Calculated properties

- FrK2Au3Bi2 [R-3m]: GAM hole mass (harmonic mean over directions) 0.319 m_e, shear modulus (Hill average) 7.36 GPa, Young's modulus (Hill average) 18.83 GPa, elastic constant C11 22.67 GPa, elastic constant C12 8.37 GPa, elastic constant C13 11.46 GPa
- HfTa2NbC4 [No. 25], neutral hafnium vacancy (VHf), 32-atom supercell, referenced to the pure elements: r2SCAN+SOC (remark: doubtful: it includes the strain energy of another functional's geometry) formation energy 5.6 eV
- TbHg(110) surface [No. 221], d_slab = 5.2 Å: PET-OMat-S (machine-learned potential) surface energy 0.8 J/m²
- CsSrF3 (cesium strontium fluoride) [No. 127], neutral fluorine vacancy (VF) (4-fold site), 40-atom supercell, referenced to the pure elements: GGA-PBEsol formation energy 6.2 eV
- Pb3O4 (red lead) [No. 135], strontium incorporated on the lead sublattice (SrPb) (6-fold site), 1 out of 12: GGA-PBEsol (remark: doubtful: the moment doesn't fit the electron count, so bands are partly filled on this k-mesh) net spin moment of the cell 0.723 μB, largest spin moment on one atom 0.057 μB
- CaPt2Ga2(100) surface [No. 129], d_slab = 8.2 Å: DFT-LDA calculated band gap 0.0 eV
- Sr2SnS3 [C2/c], (001) surface, 11.9 Å film: HSE electron affinity 1.3 eV
- Ga4NP2As [No. 8]: HSE12 calculated smallest direct gap 0.714 eV
- MnFe2Ge(110) surface [No. 216], d_slab = 4.0 Å: HSE net magnetic moment 2.5 μB per atom
- CaZnSi2O6 clinopyroxene: DD-r2SCANH calculated widest gap near the Fermi level 8.090 eV, calculated gap between filled and empty levels 8.090 eV
- SrNiSi2 [No. 160]: r2SCAN+rVV10 density of states within about 0.2 eV of the Fermi level 0.311 states/eV per atom, mean Fermi velocity 4.822 10⁵ m/s
- MgSb2F8 [No. 12]: PBEsol+D3(BJ) (remark: doubtful: it includes the strain energy of another functional's geometry) formation energy -2.6 eV per atom
- TaWMo [No. 107]: r2SCAN+SOC formation energy -0.1 eV per atom
- orthorhombic palladium monogermanide(110) surface, d_slab = 9.1 Å: SOGGA density of states within about 0.2 eV of the Fermi level 0.351 states/eV per atom
- Sc3Zn9Al2 [No. 12], niobium incorporated on the scandium sublattice (NbSc) (12-fold site), 1 out of 6: HSE density of states within about 0.4 eV of the Fermi level 0.360 states/eV per atom
- K2TeI4 [No. 139], selenium incorporated on the iodine sublattice (SeI), 1 out of 16: DFT-LDA net spin moment of the cell 1 μB, largest spin moment on one atom 0.199 μB
- ZrTaCo4 [F-43m], Ir substituting for Co, 1 in 16: MACE-MPA-0 (machine-learned potential) substitution energy -0.6 eV
- β-GaS [P63/mmc], Al substituting for Ga, 1 in 16: r2SCAN+D3(BJ) lattice constant a 3.579 Å, lattice constant c 15.52 Å, mean distance from the doped site to its 4 nearest neighbours 2.335 Å, change in volume per atom 0.071 %
- Au5Sn4 [I4/m]: HSE (remark: doubtful: it includes the strain energy of another functional's geometry) formation energy 0.0 eV per atom
- VPt3SSe7 [No. 6]: N12 density of states within about 0.4 eV of the Fermi level 0.357 states/eV per atom, spin polarisation near the Fermi level 44.58 %, largest spin moment on one atom 1.402 μB
- BaIrNiSi2 [No. 119]: HSE density of states within about 0.4 eV of the Fermi level 0.390 states/eV per atom
- Ni4CuSe8 [F-43m], (001) surface, 4.9 Å film: SevenNet-0 (machine-learned potential) surface energy 0.2 J/m²
- Mo3Cu4Al4 [No. 8], silver incorporated on the copper sublattice (AgCu) (site 4 of 4), 1 out of 12: HSE substitution energy 0.9 eV
- PtV2Se6 [No. 12], nanosheet, 1L: HISS largest spin moment on one atom 1.724 μB